Calculated properties

Q: What does PET-OMAD-S (machine-learned potential) give for BaSn2S3 (I4/mmm)?
A: The lowest zone-center optical phonon frequency (negative if imaginary) is -96.20 cm^-1.

Task: estimate the r²SCAN result for ordered Sn₀.₄Si₀.₆ (R3̄m).
Answer: lowest zone-center optical phonon frequency (negative if imaginary) 44.11 cm^-1, average lattice thermal conductivity at 300 K 35.98 W/(m K), in-plane (⊥ c) lattice thermal conductivity at 300 K 40.79 W/(m K), c-axis component of the lattice thermal conductivity tensor at 300 K 26.34 W/(m K) and average κL at 300 K (isotopically pure) 40.87 W/(m K)

Task: estimate the PET-MAD-S 1.6 (machine-learned potential) result for Al5B2P2Sb5 (R3m).
Answer: lowest zone-center optical phonon frequency (negative if imaginary) 33.22 cm^-1

Q: What does MACE-MPA-0 (machine-learned potential) give for Ca₃AgMg₂ (P4/mmm)?
A: The lowest zone-center optical phonon frequency (negative if imaginary) is 58.87 cm^-1.